Relaxed structures from a DFT study of interstitial H near the interface of Al2O3 on Ge(001)

They can include metastable forms and reference structures, such as a clean host or a free molecule. Learned potentials proposed many of the starting structures, and made any amorphous part.

A periodic cell (Al52Ge96H5O90, charge -1), relaxed in r2SCAN:
243
Lattice="11.3521 0 0 0 11.3521 0 0.9681 0.4424 29.8057" pbc="T T T"
O 8.488 8.647 0.062
Ge 5.012 10.557 0.389
Ge 4.218 4.218 0.523
Ge 7.447 1.461 0.625
Ge 2.025 1.801 0.579
Ge 1.098 6.632 0.765
Ge 7.491 7.277 0.837
Ge 9.806 9.672 0.853
Ge 0.224 3.054 1.708
Ge 3.338 0.226 1.921
Ge 5.988 3.028 1.86
Ge 5.836 8.731 1.871
Ge 2.981 5.747 2.025
Ge 8.988 5.653 1.961
Ge 8.7 0.067 2.138
Ge 0.147 8.461 2.097
Ge 1.709 10.097 3.223
Ge 10.23 1.597 3.285
Ge 7.333 4.49 3.346
Ge 4.437 7.279 3.311
Ge 4.603 1.641 3.427
Ge 1.611 4.28 3.411
Ge 7.265 9.989 3.485
Ge 10.07 7.165 3.574
Ge 0.304 0.169 4.717
Ge 8.742 2.987 4.734
Ge 3.09 2.958 4.84
Ge 5.882 5.867 4.764
Ge 3.035 8.676 4.758
Ge 5.936 0.158 4.854
Ge 0.234 5.752 4.851
Ge 8.723 8.66 4.927
Ge 1.688 1.528 6.248
Ge 7.378 1.569 6.238
Ge 4.489 4.439 6.218
Ge 10.159 4.352 6.237
Ge 1.648 7.23 6.218
Ge 4.478 10.075 6.208
Ge 10.201 10.125 6.207
Ge 7.301 7.218 6.278
Ge 5.923 2.999 7.627
Ge 11.581 8.659 7.631
Ge 3.096 0.113 7.668
Ge 8.798 0.167 7.667
Ge 11.593 2.958 7.651
Ge 3.079 5.835 7.654
Ge 8.758 5.791 7.655
Ge 5.896 8.675 7.656
Ge 4.52 1.559 9.075
Ge 10.198 1.569 9.106
Ge 1.66 4.401 9.076
Ge 7.355 4.382 9.073
Ge 10.166 7.232 9.085
Ge 4.493 7.254 9.071
Ge 1.657 10.059 9.058
Ge 7.347 10.086 9.073
Ge 5.947 5.837 10.443
Ge 5.968 0.175 10.522
Ge 3.054 2.944 10.496
Ge 8.764 2.976 10.516
Ge 11.606 5.823 10.523
Ge 3.06 8.653 10.478
Ge 8.746 8.656 10.513
Ge 11.634 11.497 10.483
Ge 4.526 4.403 11.805
Ge 10.211 4.357 11.94
Ge 7.314 7.22 11.939
Ge 4.474 10.088 11.857
Ge 10.191 10.123 11.877
Ge 1.65 1.526 11.992
Ge 7.399 1.574 12.002
Ge 1.663 7.281 11.957
Ge 3.141 5.786 13.243
Ge 5.907 3.06 13.301
Ge 8.789 5.788 13.318
Ge 5.838 8.678 13.291
Ge 11.594 8.777 13.345
Ge 3.11 11.442 13.384
Ge 8.911 11.524 13.412
Ge 11.518 2.874 13.451
Ge 1.773 4.321 14.635
Ge 7.318 10.098 14.605
Ge 4.624 1.506 14.714
Ge 4.451 7.209 14.745
Ge 10.163 7.315 14.675
Ge 7.437 4.318 14.783
Ge 1.617 10.161 14.92
Ge 10.098 1.629 15.159
Ge 11.736 5.891 15.828
Ge 6.415 0.502 15.986
Ge 6.246 6.065 15.984
Ge 8.539 8.592 16.029
Ge 3.089 2.805 16.103
Ge 2.759 8.362 16.151
Ge 7.918 2.467 16.413
Ge 0.548 0.447 16.581
O 7.453 7.248 16.674
O 1.473 7.061 16.825
H 11.014 5.202 17.001
O 1.745 1.929 17.097
O 6.393 3.139 17.393
O 9.102 9.505 17.38
H 5.878 11.521 17.365
O 3.583 9.123 17.458
O 3.589 3.549 17.64
O 5.769 5.855 17.715
O 8.704 2.305 18.108
O 11.707 11.011 18.106
O 6.482 9.168 18.196
Al 5.256 4.227 18.398
Al 6.607 7.358 18.542
Al 1.821 3.151 18.585
Al 0.99 6.746 18.596
Al 4.785 9.18 18.68
O 1.697 5.082 18.801
Al 7.066 2.422 19.028
O 11.392 3.061 19.024
Al 8.366 9.382 19.001
O 5.794 1.282 19.229
O 1.273 8.321 19.184
O 10.753 6.193 19.353
O 8.145 7.583 19.396
Al 11.708 9.778 19.396
Al 9.855 2.212 19.61
O 5.068 7.684 19.569
O 6.618 3.979 19.723
O 4.37 4.762 19.828
O 10.074 9.16 19.836
O 4.46 10.397 19.918
Al 11.187 4.571 20.085
O 7.726 10.665 20.057
O 2.489 3.003 20.228
Al 6.038 11.283 20.208
Al 2.717 4.924 20.328
Al 9.796 7.436 20.339
O 8.101 1.911 20.429
O 10.236 0.707 20.642
O 1.358 10.696 20.709
O 9.781 3.726 20.772
Al 5.64 4.419 21.139
O 2.971 6.585 21.053
Al 3.103 10.479 21.088
O 1.082 4.973 21.29
Al 4.545 7.5 21.263
Al 8.474 0.327 21.449
Al 11.62 0.432 21.695
Al 8.431 3.098 21.725
O 5.664 6.121 21.681
O 11.202 7.395 21.723
O 8.805 6.961 21.827
Al 2.732 2.382 21.878
Al 1.43 6.625 21.926
O 3.478 0.65 22.006
O 4.577 3.282 22.045
O 3.523 8.996 22.003
O 6.312 11.54 21.975
O 6.259 8.497 22.109
Al 7.09 6.957 22.277
O 0.995 1.877 22.354
O 7.247 4.194 22.376
O 8.734 1.662 22.726
O 8.503 10.299 22.708
Al 4.947 0.6 23.038
Al 10.081 7.096 23.062
Al 6.782 9.812 23.16
O 11.301 10.888 23.203
O 2.6 3.243 23.507
O 1.816 6.694 23.574
Al 4.323 3.453 23.79
Al 3.856 9.083 23.762
O 5.14 10.378 23.849
O 7.368 6.435 23.939
Al 9.783 10.235 23.99
Al 0.926 2.68 24.099
Al 7.122 4.556 24.15
O 10.507 5.779 24.195
O 10.037 8.442 24.19
O 4.855 1.819 24.296
O 10.345 2.882 24.431
O 4.436 7.617 24.389
Al 8.823 1.867 24.485
O 5.284 4.773 24.524
Al 1.073 10.943 24.619
O 7.296 2.806 24.741
Al 0.886 5.921 24.727
O 2.618 10.043 24.656
O 7.134 9.074 24.878
O 9.042 11.508 25.021
O 1.374 1.256 25.133
O 0.971 4.242 25.239
Al 10.039 4.409 25.372
Al 4.829 6.323 25.417
Al 7.64 7.395 25.387
O 8.296 4.78 25.558
O 11.259 10.041 25.617
Al 10.747 8.218 25.949
Al 5.26 1.475 26.017
O 12.095 6.985 26.129
O 6.624 11.718 26.238
Al 6.465 9.953 26.321
O 9.056 7.595 26.407
Al 3.272 10.159 26.379
O 3.784 0.618 26.48
O 6.302 6.802 26.45
Al 7.445 3.446 26.601
O 8.643 2.101 26.716
O 3.68 5.743 26.662
O 5.569 3.049 26.839
Al 8.455 11.625 26.753
Al 2.213 1.47 26.915
O 2.819 3.192 26.934
Al 1.021 3.85 27.031
O 10.518 4.018 27.027
O 2.82 8.488 26.979
O 4.903 9.619 26.968
O 1.742 10.93 27.248
Al 2.225 6.801 27.293
O 7.949 9.909 27.366
Al 4.228 4.108 27.544
Al 11.293 10.516 27.45
O 11.995 2.169 27.553
O 10.03 11.707 27.608
Al 10.195 2.266 27.721
O 10.722 8.847 27.667
H 7.625 4.205 28.015
Al 8.989 8.567 27.975
O 1.457 5.234 28.093
Al 6.363 6.74 28.247
Al 3.989 8.613 28.43
O 5.477 5.22 28.647
H 5.487 10.631 28.824
O 8.019 7.262 28.892
O 2.63 1.24 28.989
O 2.788 7.255 28.975
Al 2.146 10.926 29.022
O 5.436 7.913 29.054
H 10.543 5.128 29.245
O 11.781 10.693 29.311
O 9.628 2.546 29.383
O 3.995 3.519 29.504
O 3.329 9.842 29.509
O 7.262 0.796 29.623
Ge 11.955 5.252 29.791

A periodic cell (Al52Ge96H5O90, charge -1), relaxed in r2SCAN:
243
Lattice="11.3521 0 0 0 11.3521 0 0.9681 0.4424 29.8057" pbc="T T T"
O 8.455 8.767 0.052
O 1.694 9.2 0.24
Ge 2.049 1.901 0.544
Ge 4.314 4.238 0.485
Ge 4.985 10.583 0.52
Ge 7.462 1.39 0.706
Ge 10.493 4.766 0.789
Ge 7.414 7.453 0.799
Ge 9.871 9.699 0.805
Ge 0.999 6.344 0.896
Ge 0.433 8.538 1.782
Ge 0.262 2.955 1.949
Ge 5.979 2.969 1.89
Ge 3.336 0.343 1.991
Ge 5.807 8.78 2.018
Ge 3.02 5.649 2.06
Ge 8.836 5.915 2.134
Ge 8.756 11.357 2.196
Ge 1.736 10.116 3.254
Ge 10.243 1.504 3.418
Ge 7.331 4.438 3.367
Ge 4.423 7.235 3.365
Ge 4.65 1.652 3.521
Ge 1.689 4.239 3.538
Ge 10.273 7.369 3.528
Ge 7.312 9.982 3.576
Ge 0.33 0.102 4.815
Ge 8.78 2.979 4.784
Ge 0.254 5.777 4.848
Ge 5.914 5.847 4.801
Ge 3.058 8.682 4.797
Ge 5.973 0.147 4.92
Ge 3.147 2.933 4.958
Ge 8.77 8.615 4.969
Ge 1.672 7.227 6.249
Ge 1.716 1.494 6.315
Ge 7.409 1.571 6.29
Ge 4.541 4.432 6.287
Ge 10.201 4.368 6.253
Ge 7.334 7.197 6.316
Ge 4.511 10.059 6.254
Ge 10.217 10.086 6.279
Ge 8.831 0.163 7.71
Ge 0.271 2.959 7.674
Ge 5.968 2.994 7.688
Ge 3.115 5.842 7.687
Ge 8.794 5.779 7.688
Ge 0.263 8.639 7.684
Ge 5.933 8.662 7.689
Ge 3.135 11.445 7.72
Ge 4.557 1.549 9.115
Ge 10.238 1.57 9.134
Ge 1.696 4.396 9.097
Ge 7.402 4.377 9.115
Ge 10.2 7.214 9.123
Ge 4.529 7.252 9.105
Ge 1.694 10.043 9.098
Ge 7.379 10.08 9.104
Ge 3.091 2.943 10.518
Ge 8.807 2.97 10.547
Ge 5.985 5.835 10.469
Ge 3.099 8.645 10.512
Ge 8.784 8.652 10.535
Ge 11.677 11.496 10.504
Ge 6.008 0.169 10.555
Ge 11.649 5.815 10.551
Ge 4.561 4.402 11.824
Ge 4.51 10.086 11.881
Ge 10.239 10.114 11.886
Ge 1.691 1.525 12.01
Ge 7.443 1.57 12.025
Ge 10.252 4.353 11.962
Ge 7.349 7.222 11.959
Ge 1.708 7.272 11.983
Ge 5.941 3.058 13.309
Ge 3.19 5.788 13.27
Ge 8.832 5.796 13.328
Ge 5.873 8.679 13.309
Ge 11.642 8.775 13.356
Ge 3.149 11.444 13.403
Ge 8.968 11.519 13.414
Ge 11.565 2.874 13.463
Ge 1.815 4.322 14.648
Ge 7.372 10.099 14.594
Ge 4.67 1.503 14.727
Ge 10.211 7.319 14.682
Ge 7.445 4.355 14.775
Ge 4.489 7.221 14.775
Ge 1.655 10.165 14.931
Ge 10.145 1.631 15.151
Ge 11.772 5.889 15.839
Ge 6.48 0.507 15.971
Ge 6.288 6.097 16.021
Ge 8.574 8.585 16.018
Ge 3.131 2.803 16.104
Ge 2.788 8.371 16.172
Ge 7.958 2.504 16.345
Ge 0.596 0.453 16.586
O 7.53 7.236 16.655
O 1.495 7.074 16.83
H 11.047 5.193 17.003
O 1.803 1.92 17.097
O 6.414 3.213 17.344
O 9.104 9.518 17.367
H 5.973 11.518 17.358
O 3.581 9.11 17.503
O 3.607 3.576 17.639
O 5.787 5.902 17.751
O 8.747 2.376 18.018
O 11.753 11.001 18.098
O 6.442 9.118 18.214
Al 5.268 4.255 18.396
Al 1.883 3.178 18.581
Al 1.025 6.78 18.603
Al 6.562 7.358 18.672
O 1.729 5.12 18.827
Al 4.755 9.153 18.757
Al 7.094 2.459 18.936
O 11.449 3.088 18.964
Al 8.388 9.363 18.983
O 5.828 1.301 19.095
O 1.322 8.339 19.21
O 10.783 6.225 19.325
O 8.156 7.581 19.415
Al 11.749 9.791 19.414
Al 9.908 2.239 19.52
O 6.628 3.977 19.716
O 5.043 7.694 19.697
O 4.385 4.784 19.831
O 10.102 9.158 19.821
O 4.472 10.431 19.944
Al 11.242 4.602 20.031
O 7.737 10.678 19.977
Al 6.052 11.331 20.119
O 2.515 3.034 20.233
O 8.153 1.933 20.298
Al 9.829 7.439 20.34
Al 2.742 4.964 20.367
O 10.286 0.715 20.532
O 9.81 3.765 20.668
O 1.396 10.699 20.733
Al 5.647 4.431 21.133
O 3.007 6.581 21.177
Al 3.147 10.474 21.178
Al 8.502 0.357 21.321
O 1.086 4.99 21.292
Al 4.562 7.548 21.467
Al 8.447 3.144 21.581
Al 11.619 0.44 21.658
O 5.7 6.108 21.712
O 11.212 7.394 21.73
O 6.404 0.366 21.836
O 8.838 6.926 21.814
Al 2.731 2.386 21.869
O 3.512 0.701 22.002
Al 1.436 6.626 21.979
O 6.351 8.49 22.044
O 4.611 3.283 22.056
O 3.602 9.058 22.14
O 0.976 1.898 22.322
O 7.296 4.206 22.33
Al 7.134 6.938 22.265
O 8.844 1.701 22.546
O 8.563 10.362 22.619
Al 5.049 0.716 22.946
Al 6.874 9.837 23.023
Al 10.087 7.08 23.067
O 11.272 10.896 23.162
O 2.584 3.269 23.482
O 1.688 6.678 23.649
O 5.308 10.482 23.674
Al 4.305 3.469 23.795
O 7.437 6.407 23.939
Al 0.906 2.689 24.049
Al 4.061 9.166 24.019
Al 9.771 10.244 23.984
Al 7.123 4.573 24.088
O 4.502 7.475 24.091
O 10.025 8.435 24.177
O 4.841 1.844 24.292
Al 8.855 1.832 24.258
O 10.375 5.762 24.266
O 10.276 2.886 24.448
O 5.326 4.759 24.51
O 7.364 2.75 24.573
Al 1.056 10.889 24.567
O 7.272 9.095 24.703
O 2.572 10.005 24.683
Al 12.115 5.893 24.782
O 1.294 1.228 25.046
O 8.963 11.569 24.98
O 0.874 4.203 25.206
Al 4.886 6.361 25.341
Al 7.658 7.446 25.346
Al 9.911 4.38 25.419
O 11.161 10.077 25.569
O 8.132 4.7 25.693
O 4.781 9.446 25.93
Al 5.105 1.479 26.037
Al 10.71 8.245 25.953
Al 6.405 9.987 26.011
O 6.514 0.397 26.186
O 12.009 6.958 26.196
Al 7.249 3.239 26.324
O 6.292 6.946 26.417
O 9.036 7.606 26.412
O 3.689 0.571 26.457
Al 3.226 10.111 26.451
O 3.748 5.86 26.627
Al 2.089 1.394 26.743
O 2.753 3.041 26.66
Al 8.313 11.688 26.725
O 5.577 3.016 26.813
O 8.431 2.157 26.974
Al 0.922 3.788 26.979
O 10.446 4.023 27.069
O 2.694 8.485 27.143
O 7.813 9.934 27.231
O 1.616 10.962 27.202
Al 2.164 6.758 27.296
Al 11.2 10.6 27.422
O 11.92 2.127 27.524
Al 3.543 4.292 27.552
O 9.898 11.743 27.557
O 10.646 8.931 27.653
Al 10.103 2.257 27.777
O 1.818 5.022 27.862
Al 8.903 8.676 27.906
Al 6.211 7 28.23
H 3.71 10.322 28.2
O 5.934 5.375 28.835
Al 3.513 8.632 28.758
O 7.868 7.509 28.88
O 5.141 8.125 28.936
O 2.659 1.245 29.047
H 5.367 10.54 29.021
Al 2.135 10.938 28.97
O 2.553 7.115 29.068
H 10.97 4.966 29.181
O 11.698 10.878 29.251
O 3.941 3.702 29.38
O 9.594 2.563 29.458
O 7.27 0.727 29.695

A periodic cell (Al52Ge96H5O90, charge -1), relaxed in r2SCAN:
243
Lattice="11.3521 0 0 0 11.3521 0 0.9681 0.4424 29.8057" pbc="T T T"
O 8.53 8.713 0.095
Ge 4.98 10.48 0.499
Ge 7.443 1.388 0.73
Ge 10.609 4.731 0.692
Ge 3.719 3.615 0.764
Ge 1.079 6.422 0.761
Ge 7.488 7.357 0.8
Ge 2.066 1.744 0.882
Ge 9.905 9.668 0.886
Ge 5.872 2.889 1.895
Ge 0.216 2.899 2.017
Ge 5.82 8.656 1.98
Ge 3.286 0.05 2.09
Ge 2.947 5.55 2.06
Ge 8.847 5.724 2.077
Ge 0.219 8.339 2.069
Ge 8.733 11.339 2.211
Ge 4.424 7.104 3.333
Ge 1.708 9.918 3.336
Ge 7.283 4.316 3.361
Ge 4.615 1.487 3.537
Ge 10.205 1.457 3.467
Ge 7.291 9.904 3.55
Ge 1.609 4.215 3.591
Ge 10.14 7.128 3.62
Ge 8.719 2.888 4.821
Ge 5.905 5.754 4.8
Ge 3.054 8.509 4.825
Ge 0.32 11.38 4.82
Ge 3.115 2.85 4.929
Ge 5.95 11.386 4.949
Ge 0.215 5.671 4.962
Ge 8.735 8.558 4.976
Ge 1.695 1.43 6.316
Ge 7.369 1.474 6.321
Ge 4.52 4.333 6.276
Ge 10.126 4.269 6.31
Ge 1.656 7.128 6.309
Ge 7.304 7.12 6.32
Ge 4.474 9.948 6.264
Ge 10.21 10.01 6.283
Ge 5.931 2.911 7.702
Ge 11.59 2.873 7.693
Ge 3.103 5.731 7.708
Ge 8.746 5.712 7.719
Ge 5.905 8.578 7.703
Ge 11.595 8.569 7.706
Ge 3.107 11.368 7.717
Ge 8.811 11.427 7.722
Ge 4.521 1.471 9.123
Ge 1.666 4.312 9.113
Ge 7.355 4.306 9.132
Ge 10.169 7.148 9.134
Ge 4.502 7.169 9.117
Ge 1.664 9.985 9.111
Ge 7.349 10.003 9.113
Ge 10.206 1.49 9.15
Ge 3.058 2.865 10.53
Ge 5.952 5.766 10.49
Ge 3.073 8.581 10.513
Ge 8.755 8.587 10.545
Ge 11.647 11.432 10.524
Ge 8.776 2.905 10.551
Ge 11.623 5.75 10.553
Ge 5.981 11.456 10.557
Ge 4.523 4.337 11.831
Ge 4.481 10.027 11.882
Ge 10.196 10.058 11.899
Ge 1.659 1.466 12.026
Ge 7.408 1.513 12.029
Ge 10.223 4.294 11.959
Ge 1.671 7.219 11.981
Ge 7.321 7.163 11.968
Ge 5.912 3.005 13.315
Ge 3.151 5.735 13.26
Ge 8.81 5.741 13.327
Ge 5.85 8.631 13.31
Ge 11.604 8.724 13.36
Ge 3.124 11.39 13.406
Ge 8.927 11.471 13.425
Ge 11.533 2.828 13.466
Ge 1.778 4.283 14.646
Ge 7.327 10.063 14.614
Ge 4.635 1.459 14.733
Ge 10.175 7.268 14.689
Ge 7.43 4.3 14.774
Ge 4.454 7.173 14.75
Ge 1.615 10.13 14.923
Ge 10.107 1.595 15.147
Ge 11.75 5.854 15.845
Ge 6.441 0.479 15.991
Ge 6.254 6.05 15.985
Ge 8.556 8.563 16.023
Ge 3.102 2.777 16.097
Ge 2.769 8.346 16.139
Ge 7.934 2.462 16.364
Ge 0.558 0.444 16.564
O 7.461 7.232 16.672
O 1.484 7.051 16.816
H 11.034 5.168 17.019
O 1.763 1.909 17.088
O 6.384 3.156 17.36
O 3.6 9.13 17.428
O 9.118 9.497 17.36
H 5.925 11.52 17.382
O 3.583 3.551 17.629
O 5.766 5.863 17.712
O 8.717 2.343 18.047
O 11.689 11.034 18.093
O 6.49 9.175 18.175
Al 5.252 4.233 18.38
Al 6.605 7.366 18.535
Al 1.845 3.165 18.563
Al 1.014 6.781 18.588
Al 4.792 9.197 18.658
O 1.703 5.108 18.795
Al 7.068 2.445 18.968
O 11.415 3.084 18.975
Al 8.366 9.39 18.974
O 5.795 1.31 19.194
O 1.29 8.364 19.155
O 10.775 6.233 19.328
O 8.151 7.596 19.374
Al 11.709 9.807 19.38
Al 9.874 2.243 19.541
O 5.064 7.709 19.556
O 6.627 3.99 19.706
O 4.378 4.796 19.803
O 10.078 9.188 19.819
O 4.462 10.434 19.876
Al 11.215 4.601 20.035
O 7.732 10.689 20.018
O 2.498 3.03 20.209
Al 6.043 11.31 20.171
O 8.12 1.927 20.34
Al 2.728 4.948 20.317
Al 9.82 7.465 20.313
O 10.258 0.739 20.584
O 9.782 3.767 20.683
O 1.358 10.737 20.682
Al 3.103 10.525 21.042
Al 5.648 4.467 21.114
O 2.978 6.606 21.053
O 1.085 4.987 21.271
Al 4.543 7.539 21.26
Al 8.517 0.36 21.367
Al 8.415 3.155 21.607
O 5.693 6.172 21.645
Al 11.624 0.475 21.665
O 11.227 7.429 21.717
O 8.83 7.016 21.783
Al 2.725 2.428 21.865
Al 1.436 6.628 21.931
O 6.301 11.574 21.935
O 3.466 0.696 21.969
O 4.568 3.34 22.013
O 3.515 9.05 21.96
O 6.289 8.569 22.053
Al 7.116 7.03 22.218
O 0.985 1.928 22.328
O 7.264 4.234 22.331
O 8.747 1.721 22.605
O 8.515 10.394 22.683
Al 4.937 0.649 22.991
Al 10.079 7.156 23.045
Al 6.781 9.901 23.1
O 11.286 10.932 23.171
O 2.601 3.284 23.5
O 1.831 6.668 23.575
Al 3.85 9.148 23.717
Al 4.336 3.513 23.757
O 5.125 10.436 23.808
O 7.452 6.5 23.872
Al 9.76 10.322 24.002
Al 0.909 2.729 24.069
Al 7.177 4.629 24.099
O 4.868 1.871 24.241
O 10.467 5.832 24.178
O 4.483 7.662 24.221
O 10.004 8.514 24.168
Al 8.825 1.92 24.323
O 10.314 2.911 24.397
O 5.346 4.835 24.437
Al 1.067 10.953 24.576
O 7.372 2.864 24.709
Al 0.844 5.967 24.729
O 2.606 10.049 24.659
O 7.173 9.195 24.812
O 9.022 11.649 25.024
O 1.338 1.27 25.074
O 0.852 4.268 25.208
Al 4.896 6.419 25.299
Al 7.708 7.527 25.283
Al 10.052 4.43 25.369
O 8.294 4.838 25.582
O 11.226 10.131 25.6
Al 10.747 8.313 25.941
Al 5.214 1.497 25.965
O 12.055 7.084 26.08
O 6.589 0.421 26.19
O 6.356 6.947 26.294
Al 6.474 10.008 26.288
O 3.761 0.615 26.436
O 9.057 7.71 26.394
Al 3.288 10.139 26.404
Al 7.351 3.559 26.549
O 3.756 5.801 26.497
O 2.765 3.135 26.701
O 5.519 3.113 26.678
Al 8.39 0.421 26.771
Al 2.15 1.466 26.776
O 2.865 8.446 26.937
Al 0.986 3.876 27.035
O 10.461 4.009 27.05
O 4.941 9.615 26.971
O 8.423 2.232 27.057
Al 4.047 4.165 27.235
Al 2.181 6.78 27.267
O 7.947 10.02 27.348
O 1.752 10.984 27.269
Al 11.296 10.629 27.472
O 10.005 0.454 27.581
O 11.991 2.18 27.568
O 10.731 8.962 27.665
Al 10.152 2.319 27.814
O 1.596 5.236 27.874
O 7.021 4.859 27.97
Al 6.596 6.647 28.048
Al 9.006 8.703 27.953
Al 4 8.493 28.405
H 6.252 4.462 28.451
O 4.667 4.419 28.856
O 8.07 7.409 28.852
O 5.348 7.479 28.867
H 5.564 10.468 28.922
O 2.624 7.31 28.984
Al 2.227 11.017 29.045
O 2.736 1.335 29.154
H 10.903 4.848 29.184
O 11.831 10.78 29.347
O 3.389 9.84 29.401
O 9.623 2.542 29.515
O 7.26 0.694 29.758
